We ran r2SCAN+rVV10//rev-vdW-DF2 on Ti(CH₂)(CH₃) on the N/Ti-terminated (100) surface of TiN (remark: the same calculation in rev-vdW-DF2 missed its lab check) and found that its formation energy E_f with respect to solid titanium and gaseous CH₄ and H₂ is 1.67 eV.
We ran HSE06-D3//r2SCAN+rVV10 on adsorbed H₂S on an isolated S-deficient MoS₂ monolayer, one out of every 16 upper-face S atoms being absent (molecularly adsorbed at 0.72 per nm²) (remark: not checked against measurements) and found that its binding energy to the surface (negative if bound) is -0.69 eV.
When the elementary step SiHCl* → SiH* + Cl* on the Ru/Si-terminated (110) surface of RuSi in the CsCl structure type is calculated with rev-vdW-DF2 (remark: the saddle has no imaginary mode on a rigid slab), the r(Si···Cl) of the scissile bond in the transition structure is 2.81 Å, the transition-state net Bader charge of the adsorbate is 0.00 e and the ZPE(TS) − ZPE(reactant state) is -0.03 eV.
When the reaction 1/2 [RhCl(CO)2]2(g) + 1/4 [AlH(CH3)2]2(g) → Rh(s) + 1/2 Al(CH3)Cl2(g) + 2 CO(g) + 1/2 CH4(g) is calculated with ωB97M-V with measured sublimation enthalpies (remark: this method missed its lab check), the enthalpy change of the reaction at 298 K is -0.75 eV.
We ran scalar-relativistic r2SCAN on a free pair of neutral aluminum and iron atoms (energetically most favorable electronic state identified) and found that its highest occupied molecular orbital (HOMO) energy at r = 0.15 Å is -3.26 eV, its highest occupied molecular orbital (HOMO) energy at r = 0.2 Å is -3.34 eV, its highest occupied molecular orbital (HOMO) energy at r = 0.25 Å is -3.00 eV, its highest occupied molecular orbital (HOMO) energy at r = 0.3 Å is -5.97 eV, its highest occupied molecular orbital (HOMO) energy at r = 0.35 Å is -5.71 eV and its highest occupied molecular orbital (HOMO) energy at r = 0.4 Å is -5.43 eV.
We ran r2SCAN ΔSCF on the (Si_Al + Si_Al) complex in sapphire (alumina) (charge -2, atom: O with 1 Si at 1.64 Å and 2 Al at 1.84 to 1.85 Å, 1.6 Å from the defect) (remark: such values missed their lab check) and found that its ΔBE(O 1s) vs. defect-free bulk is -0.18 eV, its initial-state O 1s binding-energy shift with respect to the pristine crystal is -0.22 eV and its ΔEB(O 1s) due to final-state effects (vs. the pristine host) is 0.04 eV.
When an O atom (bonded to 2 In and 2 Zn; 2.69 Å from the defect) at an O vacancy (charge +2; the missing O was bonded to 1 In and 2 Ga; nearest metals Ga at 1.9 Å, Ga at 2.2 Å, In at 2.3 Å, Zn at 2.8 Å and Zn at 2.9 Å) in amorphous InGaZnO₄ (a-InGaZnO₄) is calculated with DFT-r2SCAN (remark: not checked against measurements; a learned potential made the glass; without the cell's charged background, about 0.2 eV higher per unit of positive charge; with the core hole its sign may differ), the initial-state O 1s binding energy relative to the average for oxygen in the defect-free film is -0.06 eV and the O 1s BE shift (initial state only, same atom, defective minus pristine) is -0.15 eV.
We ran HSE06 (relaxed in HSE06) on N_O in amorphous In-Zn oxide (In:Zn = 2:1) (at an O site with original In–O bond lengths of 2.05, 2.11 and 2.13 Å, EF at the CBM, referenced to ½N₂ and ½O₂) (remark: a learned potential made the glass; not checked against measurements, and a related check on crystals missed; one site in one model) and found that its formation energy of the defect in the +1 charge state is 5.18 eV, its formation energy of the defect in the 0 charge state is 4.47 eV and its formation energy of the defect in the -1 charge state is 4.08 eV.